With r2SCAN+rVV10, we obtain for rhombohedral Li9Rh4Cd2In5 [R3m] a theoretical bandgap of 0.0 eV.
With GGA-PBE, we obtain for cubic HfVCoAl [F-43m] a net magnetization of 0.8 μB/atom.